r2SCAN+U run on Cr2O5P (C2/c) finished: D_calc = 3.99 g/cm3, decomposition energy ΔE_d (compound minus competing phases) = 40 meV atom⁻¹
r2SCAN+rVV10 run on SbSeS5 (P1) finished: magnetic moment = 0.00 μB/atom
DFT-r2SCAN run on BeV2P(100) (P2_1/m) finished: work function = 4.58 eV
r2SCAN+rVV10 run on VMoS4F (P-1) finished: atomic volume = 18.1 Å³/atom
DFT-r2SCAN run on YVCo3 (P3m1) finished: ΔH_f = -0.02 eV/atom
r2SCAN+rVV10 run on Ni3Fe3Sb4 (C2/m) (remark: the magnetic order is undecided) finished: maximum local moment m_max = 2.87 μB, magnetisation μ_0M = 0.57 T, absolute value of the spin polarization at E_F = 11 %, ferromagnetic stabilization energy relative to the lowest competing magnetic order = 0.0 meV per magnetic atom
DFT-HSE06 run on Ba2Mn2O5 (C2) finished: calculated electronic band gap = 2.78 eV
r2SCAN+rVV10 run on NbAlInSe5 (C2) finished: atomic volume = 26.1 Å³/atom